| formula | system | functional | remark | result |
|---|---|---|---|---|
| reaction iPr-amd* → CH3CH(CH3)NC(CH2)NCH(CH3)CH3* + H* on Si-terminated NiSi2(111) | iPr-amd: N,N'-diisopropylacetamidinate | r²SCAN+rVV10//rev-vdW-DF2 | the same calculation in rev-vdW-DF2 missed its lab check | Ea from the adsorbed reactant 0.88 eV |
| the reaction CH3CH2CH2CH2* → CH3CH2CH2CH* + H* on Si-terminated C49-TiSi2(021) (axes a < c < b) | - | RPBE//rev-vdW-DF2 | - | Ea from the adsorbed reactant 0.92 eV |
| Al(CH3)2Cl(ads) → Al(CH3)Cl(ads) + CH3(ads) on Mo(321) | - | r²SCAN+rVV10//rev-vdW-DF2 | the same calculation in rev-vdW-DF2 missed its lab check; a lower path, on which other bonds change too, may exist; it probably has a faster way to split; further bonds break past the saddle | Ea from the adsorbed reactant 0.29 eV; transition-state energy referenced to the vapour-phase reactant -2.84 eV |
| dissociation of adsorbed SiI2N(C(CH3)(NCH(CH3)2))(CH(CH3)2) into adsorbed iPr-amd and adsorbed SiI2 on Ni/Si-terminated NiSi(111) | iPr-amd: N,N'-diisopropylacetamidinate | RPBE//rev-vdW-DF2 | close to its periodic image, so may depend on the cell's size; further bonds break past the saddle | Ea from the adsorbed reactant 1.01 eV |
| reaction Ru(C6H6)(chd)* → Ru(cyclo[CCHCHCHCHCH])(chd)* + H* on Ru(0001) precovered with 3.8 NH per nm² | 1.59 nm² cell, chd: 1,3-cyclohexadiene | RPBE//rev-vdW-DF2 | the reactant is unbound in this method, so this means little | Ea from the adsorbed reactant 0.47 eV |
| CH3OH(a) → CH3(a) + OH(a), TiN(100), N/Ti termination | - | r²SCAN+rVV10//rev-vdW-DF2 | the same calculation in rev-vdW-DF2 missed its lab check | Ea from the adsorbed reactant 1.15 eV; transition-state energy referenced to the vapour-phase reactant 0.31 eV |
| reaction Rh(EtCp)(cod)* → Rh(cyclo[C(CHCH3)CHCHCHCH])(cod)* + H* on Rh(111) precovered with 1.3 (EtCp) per nm² | 1.57 nm² cell, cod: 1,5-cyclooctadiene | rev-vdW-DF2 | this method missed its lab check on clean surfaces' barriers | Ea from the adsorbed reactant 0.41 eV; ΔETS relative to the clean surface (gas-phase reference for both) 0.36 eV |
| I atom transfer from adsorbed SiI3 to the Si-terminated (112) surface of tetragonal MoSi2, leaving SiI2* | - | optB88-vdW//rev-vdW-DF2 | the same calculation in rev-vdW-DF2 missed its lab check | Ea from the adsorbed reactant 0.33 eV |
| reaction Al(CH3)2(Cp)* → Al(CH3)(Cp)* + CH3* on Al/Ni-terminated NiAl(110) | - | rev-vdW-DF2 | this method missed its lab check | Ea from the adsorbed reactant 0.38 eV; transition-state energy referenced to the vapour-phase reactant -0.88 eV |
| reaction SiBr2I* → SiBr2* + I* on Si-terminated ZrSi2(021) (axes c < a < b) | - | RPBE//rev-vdW-DF2 | - | Ea from the adsorbed reactant 0.02 eV |
| the reaction MoH2Cp2* → MoH2(cyclo[CCHCHCHCH])(Cp)* + H* on Mo/N-terminated β-Mo2N(001) | - | optB88-vdW//rev-vdW-DF2 | the same calculation in rev-vdW-DF2 missed its lab check; it probably has a faster way to split | Ea from the adsorbed reactant 0.55 eV; transition-state energy referenced to the vapour-phase reactant -3.27 eV |
| reaction Ir(acac)3* → Ir(CH3C(O)CHC(CH2)O)(acac)2* + H* on Si-terminated IrSi(011) (axes b < a < c) | acac: acetylacetonate | rev-vdW-DF2 | this method missed its lab check; the barrier may be too low, as DFT didn't follow the whole path | Ea from the adsorbed reactant 1.17 eV; transition-state energy referenced to the vapour-phase reactant -0.79 eV |
| loss of one H atom from adsorbed SiH3Cl to the surface, forming SiH2Cl* and H*, on Si-terminated Mo3Si(110) | - | r²SCAN+rVV10//rev-vdW-DF2 | the same calculation in rev-vdW-DF2 missed its lab check; the top lies below the separated reactants or products | Ea from the adsorbed reactant 0.21 eV; transition-state energy referenced to the vapour-phase reactant -1.48 eV |
| the reaction CH2CH(CH2)O* → CH2CH(CH)O* + H* on Ir(211) | - | rev-vdW-DF2 | this method missed its lab check | Ea from the adsorbed reactant 0.78 eV |
| loss of one H atom from adsorbed CHNH to the surface, forming HCN* and H*, on Al-terminated Al3Ta(110) | - | RPBE//rev-vdW-DF2 | - | Ea from the adsorbed reactant 1.84 eV |
| surface reaction SiCl3CH3(a) → SiCl2CH3(a) + Cl(a) on the Si termination of TiSi(210) (unit cell axes b < c < a) | - | rev-vdW-DF2 | this method missed its lab check | Ea from the adsorbed reactant 0.33 eV; transition-state energy referenced to the vapour-phase reactant -0.29 eV |